First-principles data

orthorhombic CrCdNaF5 [No. 47] by r2SCAN+U -> maximum local magnetic moment 2.92 μ_B, magnetization 0.00 T, E(lowest non-FM order) − E(FM) -29 meV per magnetic atom